Computed values

Formula, System, Functional, Remark, ¹⁷O quadrupole coupling C_Q (eQV_zz/h) [MHz], Quadrupolar asymmetry
InGaZnO₄ with an amorphous structure, "O atom (bonded to 1 In, 1 Ga and 2 Zn; to 2 In and 2 Zn without the defect; 3.71 Å from the defect) at an O vacancy holding one H (charge -1; as H on metal; the missing O was bonded to 2 In, 1 Ga and 1 Zn; nearest metals In at 2.1 Å, Ga at 2.1 Å, Zn at 2.2 Å, In at 2.3 Å and Zn at 3.3 Å)", r²SCAN, "such values missed their lab check; a learned potential made the glass; it may ionize in a larger cell; metals trap two of the electrons, and in HSE06 such forms are almost never as stable as charge +1", -1.89, 0.77